DFT results

Formula; Case; Theory; Remark; Result
hydroxylated β-Ga2O3(010), with 5.8 terminal OH and 5.8 bridging OH per nm²; reaction O-H* + SnI4 → O-SnI3* + HI (first ligand exchange), 1.37 nm² cell; rev-vdW-DF2//r²SCAN+rVV10; not checked against measurements; "E_ads before reaction (negative = bound) -1.10 eV; reaction energy from separated reactants to separated products 0.08 eV; reaction energy from separated reactants to separated products, best site found -0.21 eV; energy change from separated reactants to products still adsorbed on the surface -0.36 eV; desorption energy of the gaseous product 0.44 eV"
clean wurtzite ZnO(10-10) surface; ligand transfer O* + NbCl5 → O-NbCl4* + Cl*, which hands Cl to a top Zn atom (originally bonded to 3 O), in-plane supercell area: 1.34 nm2; RPBE//r²SCAN+rVV10; not checked against measurements; "E_ads before reaction (negative = bound) -1.76 eV; reaction energy referenced to the separated reactants -2.26 eV; best-site reaction energy, ΔE_r, with the separated reactants as the zero of energy -2.23 eV"
slab of Si(111) whose top-layer atoms are each capped with one H; etch step (*Si)GeH3 + H2O(g) → *SiH + GeH3(OH)(g) (H2O breaking the last Ge-Si back bond), lateral cell size: 1.15 nm²; r²SCAN+rVV10; not checked against measurements; "adsorption energy E_ads before reaction (negative = exothermic) -0.12 eV; reaction energy from separated reactants to separated products 0.38 eV; relative energy of the adsorbed product state (separated reactants = 0) 0.18 eV; desorption energy of the gas-phase product 0.20 eV"
amorphous InGaZnO4 with 6.9 OH/nm²; reaction O-H* + HfCl4 → O-HfCl3* + HCl (first ligand exchange), 1.16 nm² simulation cell; r²SCAN+rVV10; "not checked against measurements; a more strongly bound state lies off this path; one patch of a glass that a learned potential made"; E_ads before reaction (negative = bound) -2.75 eV
bromine-passivated germanium (001) surface with 2×1 periodicity; reaction H(g) + Br* → HBr(g) (abstraction by a radical) at a surface Ge atom, 2.56 nm² simulation cell; rev-vdW-DF2//r²SCAN+rVV10; not checked against measurements; "E_ads before reaction (negative = bound) -0.09 eV; reaction energy from separated reactants to separated products -0.95 eV; energy change from separated reactants to products still adsorbed on the surface -1.30 eV; desorption energy of the gaseous product 0.34 eV"
alpha-Al2O3 (0001) after chlorination, with 5.1 singly coordinated Cl and 5.1 bridging OH per nm²; etch step *AlCl + HCl(g) → *AlCl-Cl + H (on 1 Cl) (HCl splitting its H-Cl bond), lateral cell size: 1.37 nm²; HSE06-D3(BJ)//r²SCAN+rVV10; not checked against measurements; "adsorption energy E_ads before reaction (negative = exothermic) -0.18 eV; energy of the same dissociation (from the separated reactants to its lowest product found, which may be bonded otherwise than in the equation) -0.16 eV"
hydroxylated monoclinic HfO2(-111) with 2.3×10¹⁴ cm⁻² terminal and 2.3×10¹⁴ cm⁻² bridging OH groups; "reaction O-Hf(MeCp)2(OMe)* + H2O → O-Hf(MeCp)2(OH)* + MeOH (co-reactant's ligand exchange; following O-H* + Hf(MeCp)2Me(OMe) → O-Hf(MeCp)2(OMe)* + CH4; the grafted Hf is bonded to one O of the surface), 1.31 nm² simulation cell"; RPBE//r²SCAN+rVV10; not checked against measurements; "E_ads before reaction (negative = bound) -0.52 eV; reaction energy from separated reactants to separated products -0.41 eV; reaction energy from separated reactants to separated products, best site found -0.58 eV; energy change from separated reactants to products still adsorbed on the surface -0.19 eV; desorption energy of the gaseous product -0.22 eV"
β-Si3N4(0001) surface with 6.0 NH2/nm² and 6.0 NH/nm²; reaction N-H* + AlEt3 → N-AlEt2* + C2H6 (first ligand exchange), 1.50 nm² simulation cell; ωB97M-V//r²SCAN+rVV10 with a CCSD(T) cluster correction; not checked against measurements; "E_ads before reaction (negative = bound) -1.67 eV; reaction energy from separated reactants to separated products -1.43 eV; energy change from separated reactants to products still adsorbed on the surface -1.75 eV; desorption energy of the gaseous product 0.32 eV"
Cl-covered pseudomorphic Si0.5Ge0.5(001)-2×1 with the in-plane lattice of Si, film strain −2.0%; reaction SiCl2(g) + Cl* → SiCl3* (insertion in a surface bond) at a surface Si atom, 2.36 nm² simulation cell; RPBE//r²SCAN+rVV10; "not checked against measurements; one random arrangement of the alloy"; "E_ads before reaction (negative = bound) 0.15 eV; energy of reaction, from isolated reactants to product -0.26 eV"
4H-SiC(0001), with one H on each top Si atom; "reaction Si-H* + Si2Cl6 → Si-Si(SiCl3)Cl2* + HCl (ligand exchange on a hydrogen-ended surface; SiCl3 = trichlorosilyl), computational cell spanning 0.98 nm^2"; HSE06-D3(BJ)//r²SCAN+rVV10; "not checked against measurements; on the hexagonally stacked one of this polytype's two terraces"; "adsorption energy E_ads of the reactant (negative = exothermic) -0.60 eV; reaction energy from separated reactants to separated products 0.73 eV; relative energy of the adsorbed product state before desorption (separated reactants = 0) 0.48 eV; desorption energy of the gas-phase product 0.24 eV"
H-terminated Si(001)-(2×1) with a subsurface P neighbour (one atom, just below the reaction site); "reaction GeH4(g) + H* → GeH3* + H2(g) (exchange with a surface group; the molecule's Ge atom gives one of its own H atoms to the leaving group, and takes the surface's) at a surface Si atom, 2.36 nm² simulation cell"; r²SCAN+rVV10; not checked against measurements; "E_ads before reaction (negative = bound) -0.19 eV; reaction energy from separated reactants to separated products, best site found -0.29 eV"
F-terminated bixbyite In2O3(111) (3.4 F nm⁻²); ligand transfer F* + HI → I* + HF, which hands I to a top In atom (originally bonded to 3 O and 3 F), in-plane supercell area: 1.78 nm2; ωB97M-V//r²SCAN+rVV10; not checked against measurements; "E_ads before reaction (negative = bound) -0.29 eV; reaction energy from the separated reactants to the separated products -0.67 eV; reaction energy with products still adsorbed, relative to the separated reactants -1.69 eV; product desorption energy 1.02 eV"
α-cristobalite SiO2(101) with a surface fluorine density of 4.9 nm⁻²; etch step (*O)3SiF + ClF3(g) → (*O)2SiF2 + *OClF2 (ClF3 breaking the Si-O back bond), lateral cell size: 1.63 nm²; rev-vdW-DF2//r²SCAN+rVV10; not checked against measurements; adsorption energy E_ads before reaction (negative = exothermic) -0.29 eV
clean cobalt (0001) surface; "reaction Ru(dmbd)(CO)3 → Ru(dmbd)(CO)2* + CO* (dissociative adsorption; dmbd = 2,3-dimethylbutadiene), 0.84 nm² simulation cell"; RPBE//r²SCAN+rVV10; not checked against measurements; "E_ads before reaction (negative = bound) 0.08 eV; energy of reaction, from isolated reactants to product -0.46 eV; E(product, best site found) − E(separated reactants) -0.48 eV"
clean Si(001)-2×1, with one Ga atom in the nearest like top site that isn't bonded to the site; reaction PH3(g) → PH2* + H* (dissociative adsorption) at the two atoms of one dimer (bare Si and bare Si), 2.36 nm² cell; HSE06-D3(BJ)//r²SCAN+rVV10; "not checked against measurements; the adsorbed state is at another site"; E_ads before reaction (negative = bound) -1.43 eV
GaN(0001), with three F for every four top Ga atoms; etch step *GaF + HF(g) → *GaF-F + H (on 1 N) (HF splitting its H-F bond), site with one N atom initially bonded to four Ga atoms (1.95, 1.95, 1.95, 1.97 Å), 1.05 nm² surface cell; rev-vdW-DF2//r²SCAN+rVV10; "not checked against measurements; the polar slab has an unscreened field"; "E_ads before reaction (negative = bound) -1.05 eV; reaction energy referenced to the separated reactants -0.28 eV"
unpassivated InAs(110) surface; reaction Hf(NMe2)4 → Hf(NMe2)3* + NMe2* (dissociative adsorption), 1.57 nm² simulation cell; RPBE//r²SCAN+rVV10; not checked against measurements; "E_ads before reaction (negative = bound) 0.74 eV; E(product, best site found) − E(separated reactants) 1.10 eV"
hydroxylated bixbyite Y2O3(111), OH_br density = 3.1 nm⁻² (br = bridging); reaction O-H* + MoO2Cl2 → O-MoO2Cl* + HCl (first ligand exchange), 1.94 nm² simulation cell; r²SCAN+rVV10; not checked against measurements; "E_ads before reaction (negative = bound) -3.02 eV; reaction energy from separated reactants to separated products -1.12 eV; reaction energy from separated reactants to separated products, best site found -1.41 eV; energy change from separated reactants to products still adsorbed on the surface -1.55 eV; desorption energy of the gaseous product 0.43 eV"
β-ZrF4(100) with one extra ZrF4 unit; ligand transfer F* + HCl → Cl* + HF, which hands Cl to the added Zr atom (originally bonded to 6 F), in-plane supercell area: 1.54 nm2; r²SCAN+rVV10; not checked against measurements; "E_ads before reaction (negative = bound) -0.58 eV; reaction energy from the separated reactants to the separated products 0.37 eV; reaction energy with products still adsorbed, relative to the separated reactants -0.80 eV; product desorption energy 1.18 eV"
α-AlF3(01-12) with one extra AlF3 formula unit; ligand transfer F* + SiBr4 → Br* + SiFBr3, which hands Br to the added Al atom (originally bonded to 5 F), in-plane supercell area: 1.92 nm2; HSE06-D3(BJ)//r²SCAN+rVV10; not checked against measurements; "E_ads before reaction (negative = bound) -0.76 eV; reaction energy with products still adsorbed, relative to the separated reactants -0.47 eV; net reaction energy including product desorption, relative to the separated reactants, for the lowest-energy surface form found -0.17 eV"
ZnF2(110); ligand transfer F* + Hhfac → hfac* + HF, which hands hfac to a top Zn atom (originally bonded to 5 F), 1.65 nm² cell; r²SCAN+rVV10; not checked against measurements; "E_ads before reaction (negative = bound) -1.46 eV; net reaction energy including product desorption, relative to the separated reactants, for the lowest-energy surface form found -0.64 eV"
(2×1)-O/Mo(110) with 1/2 ML of O at 3-fold sites; reaction ZnEt2 → ZnEt* + Et* (dissociative adsorption), 1.12 nm² simulation cell; r²SCAN+rVV10; not checked against measurements; "E_ads before reaction (negative = bound) -1.28 eV; energy of reaction, from isolated reactants to product -1.89 eV"
bare platinum (111) facet; etch step CHF3(g) → CHF2 (on 1 Pt) + F (on 1 Pt) (CHF3 breaking its C-F bond), in-plane supercell area: 1.07 nm2; RPBE//r²SCAN+rVV10; "not checked against measurements; its electronic state is in doubt"; "E_ads before reaction (negative = bound) 0.19 eV; reaction energy referenced to the separated reactants 1.07 eV"